Calculated properties

compound	theory	remark	result
Cmcm ScGe2(010) on P63/mmc C(0001)	r2SCAN+rVV10	-	interfacial work of separation 0.785 J m-2; shortest interatomic distance across the interface 2.57 Å; contact potential difference Φ(ScGe2) − Φ(C) -1.38 eV
fcc Cu(100)/hexagonal SrP(10-10) interface	r2SCAN+rVV10	this method failed a lab check: work of separation	interfacial work of separation 1.82 J m-2